Calculated properties

Within harmonic transition-state theory on optB88-vdW//rev-vdW-DF2, the reaction MoH2Cp2* → MoH2(cyclo[CCHCHCHCH])(Cp)* + H* on Mo(110) precovered with 11.4 O per nm² (1.75 nm² cell) (remark: the same calculation in rev-vdW-DF2 missed its lab check on clean surfaces' barriers; the layer has a lower arrangement that the search missed; the barrier may be far too high, as the path may not begin at the reactant's lowest pose; the layer rearranges into a higher form than its reference, and a lower one may exist; may be too fast, as any rise to the separated fragments isn't counted) is found to have a log₁₀ of the forward rate constant k_f (s⁻¹) at 200 °C of 3.2, a log₁₀ of the forward rate constant k_f (s⁻¹) at 300 °C of 5.2, a log₁₀ of the forward rate constant k_f (s⁻¹) at 400 °C of 6.6 and a log10 γ (reaction probability per gas-phase collision with the surface, no blocking by the layer, 300 °C) of 0.0.
Within harmonic transition-state theory on rev-vdW-DF2, the reaction RuCl2* → RuCl* + Cl* on Ru(0001) (remark: this method missed its lab check on barriers) is found to have a log₁₀ of the forward rate constant k_f (s⁻¹) at 200 °C of 9.5, a log₁₀ of the forward rate constant k_f (s⁻¹) at 300 °C of 10.0, a log₁₀ of the forward rate constant k_f (s⁻¹) at 400 °C of 10.4 and a log10(k_rev/s⁻¹) at 300 °C, per site at unit coverages of 7.0.
the reaction Rh(acac)3* → Rh(CH3C(O)CHC(CH2)O)(acac)2* + H* on Rh(111) (acac: acetylacetonate) was studied in harmonic transition-state theory on RPBE//rev-vdW-DF2 (remark: the reactant is unbound in this method, so this means little), where its log₁₀ of the forward rate constant k_f (s⁻¹) at 200 °C equals 8.9, its log₁₀ of the forward rate constant k_f (s⁻¹) at 300 °C equals 9.6 and its log₁₀ of the forward rate constant k_f (s⁻¹) at 400 °C equals 10.1.
the splitting of surface-bound SiOC(CH3)(CHC(CH3)(O)) into surface-bound acac and one Si adatom on the (211) face of Ir (acac: acetylacetonate) was studied in harmonic transition-state theory on r2SCAN+rVV10//rev-vdW-DF2 (remark: the same calculation in rev-vdW-DF2 missed its lab check on barriers; a much lower path may exist; an earlier saddle may be higher; no saddle, and the path may rise further), where its log₁₀ of the forward rate constant k_f (s⁻¹) at 200 °C equals -2.1, its log₁₀ of the forward rate constant k_f (s⁻¹) at 300 °C equals 0.6, its log₁₀ of the forward rate constant k_f (s⁻¹) at 400 °C equals 2.5 and its log10(k_rev/s⁻¹) at 300 °C, per site at unit coverages equals 2.0.
the reaction SiH2N(CH3)2* → N(CH3)2* + SiH2* on Si-terminated TaSi2(10-12) was studied in harmonic transition-state theory on RPBE//rev-vdW-DF2 (remark: the barrier may be too low, as DFT didn't follow the whole path), where its log₁₀ of the forward rate constant k_f (s⁻¹) at 200 °C equals 6.8, its log₁₀ of the forward rate constant k_f (s⁻¹) at 300 °C equals 7.9, its log₁₀ of the forward rate constant k_f (s⁻¹) at 400 °C equals 8.6 and its log10(k_rev/s⁻¹) at 300 °C, per site at unit coverages equals 8.2.